{"formula": "NbVO5", "sg": "Cc", "case": "N substituting for O (site 5 of 5), 5% N", "xc": "PBE", "net spin magnetic moment per cell [Bohr magnetons]": 0.999}
{"formula": "Ga2S2Te", "sg": "I41md", "case": "arsenic-on-tellurium substitution (AsTe), dopant: As, 25%", "xc": "PBEsol", "net spin magnetic moment per cell [Bohr magnetons]": 1, "maximum spin magnetic moment on a single atom [Bohr magnetons]": 0.335}
{"formula": "NiO", "sg": "R-3m", "case": "phosphorus-on-oxygen substitution (PO), substitution level 1/14", "xc": "PW91", "remark": "doubtful", "net spin magnetic moment per cell [Bohr magnetons]": 0.005, "maximum spin magnetic moment on a single atom [Bohr magnetons]": 1.353}
{"formula": "Mg5ZnS6", "sg": "Cmmm", "case": "neutral Mg vacancy (site 3 of 3), 24-atom cell", "xc": "PBEsol", "remark": "doubtful", "net spin magnetic moment per cell [Bohr magnetons]": 0.369, "maximum spin magnetic moment on a single atom [Bohr magnetons]": 0.044}
{"formula": "Ag2SiTeO6", "sg": "R3", "case": "bismuth-on-silicon substitution (BiSi), substitution level 1/4", "xc": "PBE", "remark": "doubtful", "net spin magnetic moment per cell [Bohr magnetons]": 0.000, "maximum spin magnetic moment on a single atom [Bohr magnetons]": 0.000}
{"formula": "stibiocolumbite (SbNbO4)", "case": "tin-on-antimony substitution (SnSb), dopant: Sn, 25%", "xc": "WC", "net spin magnetic moment per cell [Bohr magnetons]": 0.992, "maximum spin magnetic moment on a single atom [Bohr magnetons]": 0.246}
{"formula": "ordered Ga0.75Al0.25As", "sg": "P3m1", "case": "neutral gallium vacancy (VGa) (site 2 of 3), supercell size: 32 atoms", "xc": "PBE", "remark": "doubtful: the moment doesn't fit the electron count, so bands are partly filled on this k-mesh", "net spin magnetic moment per cell [Bohr magnetons]": 0.773, "maximum spin magnetic moment on a single atom [Bohr magnetons]": 0.125}
{"formula": "AlGaIn3P5", "sg": "R3m", "case": "lead-on-indium substitution (PbIn) (site 3 of 3), dopant: Pb, 11.1%", "xc": "r2SCAN", "remark": "doubtful", "net spin magnetic moment per cell [Bohr magnetons]": 0.111, "maximum spin magnetic moment on a single atom [Bohr magnetons]": 0.017}
{"formula": "WTiAs2", "sg": "Imm2", "case": "neutral arsenic vacancy (VAs) (next to 2 Ti and 4 W), in-plane biaxial strain of +1%, (010)-oriented ({100} in the tetragonal setting), supercell size 36 atoms", "xc": "vdW-DF2", "remark": "doubtful", "net spin magnetic moment per cell [Bohr magnetons]": 0.004, "maximum spin magnetic moment on a single atom [Bohr magnetons]": 0.001}
{"formula": "AlSb", "case": "neutral aluminum vacancy (VAl), supercell size: 32 atoms", "xc": "HSE06", "net spin magnetic moment per cell [Bohr magnetons]": 3, "maximum spin magnetic moment on a single atom [Bohr magnetons]": 0.227}
{"formula": "ordered AlP0.25As0.75", "sg": "Cm", "case": "neutral arsenic vacancy (VAs) (site 4 of 4), supercell size: 32 atoms", "xc": "PBE", "remark": "doubtful", "net spin magnetic moment per cell [Bohr magnetons]": 0.332, "maximum spin magnetic moment on a single atom [Bohr magnetons]": 0.026}
{"formula": "NbLiO2", "sg": "P63/mmc", "case": "titanium-on-niobium substitution (TiNb), dopant: Ti, 25%", "xc": "PBEsol", "remark": "doubtful: the moment doesn't fit the electron count, so bands are partly filled on this k-mesh", "net spin magnetic moment per cell [Bohr magnetons]": 0.839, "maximum spin magnetic moment on a single atom [Bohr magnetons]": 0.482}
{"formula": "HfSn3S8", "sg": "Cm", "case": "Bi substituting for Sn (site 3 of 3), 1 in 6", "xc": "r2SCAN+D3(BJ)-ATM", "remark": "doubtful: the moment doesn't fit the electron count, so bands are partly filled on this k-mesh", "net spin magnetic moment per cell [Bohr magnetons]": 0.653, "maximum spin magnetic moment on a single atom [Bohr magnetons]": 0.067}
{"formula": "Al2NP", "sg": "R3m", "case": "germanium-on-phosphorus substitution (GeP), dopant: Ge, 7.69%", "xc": "PBE", "remark": "doubtful", "net spin magnetic moment per cell [Bohr magnetons]": 0.495, "maximum spin magnetic moment on a single atom [Bohr magnetons]": 0.088}
{"formula": "PbBaO3", "sg": "Imma", "case": "neutral oxygen vacancy (VO) (5-fold site), supercell size: 30 atoms", "xc": "PBEsol", "remark": "doubtful", "net spin magnetic moment per cell [Bohr magnetons]": 0.243, "maximum spin magnetic moment on a single atom [Bohr magnetons]": 0.016}
{"formula": "Al6Sb5As", "sg": "Pm", "case": "neutral antimony vacancy (VSb) (site 4 of 5), supercell size: 24 atoms", "xc": "mBJ", "remark": "doubtful", "net spin magnetic moment per cell [Bohr magnetons]": 0.333, "maximum spin magnetic moment on a single atom [Bohr magnetons]": 0.024}
{"formula": "rhombohedral TiBaO3", "case": "neutral barium vacancy (VBa), supercell size: 35 atoms", "xc": "PBEsol", "remark": "doubtful: the moment doesn't fit the electron count, so bands are partly filled on this k-mesh", "net spin magnetic moment per cell [Bohr magnetons]": 1.7, "maximum spin magnetic moment on a single atom [Bohr magnetons]": 0.093}
{"formula": "CsAlO2", "sg": "Fd-3m", "case": "Sn substituting for Al, 1 in 8", "xc": "WC", "net spin magnetic moment per cell [Bohr magnetons]": 0.928, "maximum spin magnetic moment on a single atom [Bohr magnetons]": 0.161}
{"formula": "K2GeAs2", "sg": "Ibam", "case": "neutral arsenic vacancy (VAs), supercell size: 30 atoms", "xc": "r2SCAN", "net spin magnetic moment per cell [Bohr magnetons]": 1, "maximum spin magnetic moment on a single atom [Bohr magnetons]": 0.127}
{"formula": "SnGe2O6", "sg": "C2/c", "case": "gallium-on-tin substitution (GaSn), substitution level 1/4", "xc": "revPBE+D3", "net spin magnetic moment per cell [Bohr magnetons]": 1, "maximum spin magnetic moment on a single atom [Bohr magnetons]": 0.243}
{"formula": "Zr2HfSe6", "sg": "P-3m1", "case": "neutral zirconium vacancy (VZr), supercell size: 36 atoms", "xc": "r2SCAN+rVV10", "remark": "doubtful: the moment doesn't fit the electron count, so bands are partly filled on this k-mesh", "net spin magnetic moment per cell [Bohr magnetons]": 2.133, "maximum spin magnetic moment on a single atom [Bohr magnetons]": 0.251}
{"formula": "Zr2TiGeO8", "sg": "Cm", "case": "N substituting for O (site 6 of 8), 12.5% N", "xc": "SCAN", "net spin magnetic moment per cell [Bohr magnetons]": 1, "maximum spin magnetic moment on a single atom [Bohr magnetons]": 0.286}
{"formula": "In2Sc5N7", "sg": "C2/m", "case": "carbon-on-nitrogen substitution (CN) (next to 6 Sc), substitution level 1/14", "xc": "r2SCAN", "remark": "doubtful", "net spin magnetic moment per cell [Bohr magnetons]": 0.387, "maximum spin magnetic moment on a single atom [Bohr magnetons]": 0.141}
{"formula": "BiSbSeTe2", "case": "neutral Bi-on-Se antisite in a sheet, 20-atom cell", "xc": "LDA", "remark": "doubtful", "net spin magnetic moment per cell [Bohr magnetons]": 0.000, "maximum spin magnetic moment on a single atom [Bohr magnetons]": 0.000}
{"formula": "ordered Hf0.5Zr0.5O2", "sg": "P-4m2", "case": "bismuth-on-hafnium substitution (BiHf), dopant: Bi, 25%", "xc": "PBEsol", "net spin magnetic moment per cell [Bohr magnetons]": 1, "maximum spin magnetic moment on a single atom [Bohr magnetons]": 0.116}
{"formula": "AlInCdO4", "sg": "Imma", "case": "copper-on-cadmium substitution (CuCd), substitution level 1/4", "xc": "vdW-DF2", "net spin magnetic moment per cell [Bohr magnetons]": 1, "maximum spin magnetic moment on a single atom [Bohr magnetons]": 0.554}
{"formula": "LiOH", "sg": "P4/nmm", "case": "Mn substituting for Li, 1 in 16", "xc": "rev-vdW-DF2", "net spin magnetic moment per cell [Bohr magnetons]": 4, "maximum spin magnetic moment on a single atom [Bohr magnetons]": 3.792}
{"formula": "Cu2GaAlO4", "sg": "P-3m1", "case": "Cd substituting for Ga, 1 in 4", "xc": "r2SCAN", "net spin magnetic moment per cell [Bohr magnetons]": 1, "maximum spin magnetic moment on a single atom [Bohr magnetons]": 0.109}
{"formula": "ZnMg2O3", "sg": "P-3m1", "case": "antimony-on-zinc substitution (SbZn), substitution level 1/6", "xc": "r2SCAN+D3(BJ)-ATM", "remark": "doubtful", "net spin magnetic moment per cell [Bohr magnetons]": 0.125, "maximum spin magnetic moment on a single atom [Bohr magnetons]": 0.009}
{"formula": "Zn3S2Se", "sg": "Cm", "case": "antimony-on-sulfur substitution (SbS) (site 1 of 4), dopant: Sb, 12.5%", "xc": "r2SCAN", "remark": "doubtful", "net spin magnetic moment per cell [Bohr magnetons]": 0.332, "maximum spin magnetic moment on a single atom [Bohr magnetons]": 0.086}
{"formula": "Ca3PI3", "sg": "I4132", "case": "tellurium-on-iodine substitution (TeI), substitution level 1/12", "xc": "LAK", "net spin magnetic moment per cell [Bohr magnetons]": 1, "maximum spin magnetic moment on a single atom [Bohr magnetons]": 0.277}
{"formula": "ordered AlP0.4As0.6", "sg": "Cm", "case": "neutral phosphorus vacancy (VP) (site 1 of 2), supercell size: 30 atoms", "xc": "PBEsol", "remark": "doubtful", "net spin magnetic moment per cell [Bohr magnetons]": 0.333, "maximum spin magnetic moment on a single atom [Bohr magnetons]": 0.023}